First-principles data

Formula  System  Theory  Remark  Result
Si$_{36}$O$_{75}$H$_6$ model of amorphous SiO$_2$ with a 1:6 OH-to-Si ratio  reaction Si-O + NH3 → Si-NH2 + H-O of one molecule with one Si-O bond, at one 1.63 Å bond picked for a low transition state, with the attacked Si bonded to 4 O, and the leaving O to 2 Si at an angle of 138° to the bond, in the product  r2SCAN+rVV10  the glass is a bond-switching model  distance from the attacked Si to the leaving O 2.77 Å; distance from the attacked Si to the molecule's N 1.73 Å; distance from the molecule's N to the transferred H 1.66 Å; distance from the leaving O to the transferred H 1.01 Å
non-crystalline Y$_2$Si$_2$O$_7$  reaction Si-O + H2O → Si-OH + H-O of one molecule with one Si-O bond, at one 1.66 Å bond picked as typical, with the attacked Si bonded to 4 O, and the leaving O to 1 Si and 2 Y at angles of 99° and 126° to the bond, at the transition state  r2SCAN+rVV10  a learned potential made the glass; other bonds change too; a higher saddle may lie on the way  distance from the attacked Si to the leaving O 2.45 Å; distance from the attacked Si to the molecule's O 1.80 Å; distance from the molecule's O to the transferred H 2.48 Å; distance from the leaving O to the transferred H 0.99 Å
organosilicate glass (SiCOH) with one methyl group to each Si (modelled as Si22C22O33H66)  reaction Si-O + H2O → Si-OH + H-O of one molecule with one Si-O bond, at one 1.63 Å bond picked as typical, with the attacked Si bonded to 3 O and 1 C, and the leaving O to 2 Si at an angle of 148° to the bond, in the product  r2SCAN+rVV10  the glass is a bond-switching model  distance from the attacked Si to the leaving O 3.28 Å; distance from the attacked Si to the molecule's O 1.63 Å; distance from the molecule's O to the transferred H 3.08 Å; distance from the leaving O to the transferred H 0.97 Å
non-crystalline Si$_2$N$_2$O  reaction Si-O + H2O → Si-OH + H-O of one molecule with one Si-O bond, at one 1.67 Å bond picked for a low product, with the attacked Si bonded to 2 O and 2 N, and the leaving O to 2 Si at an angle of 89° to the bond, with the molecule beside it, before it reacts  r2SCAN+rVV10  a learned potential made the glass  distance from the attacked Si to the leaving O 1.68 Å; distance from the attacked Si to the molecule's O 1.94 Å; distance from the molecule's O to the transferred H 0.98 Å; distance from the leaving O to the transferred H 2.57 Å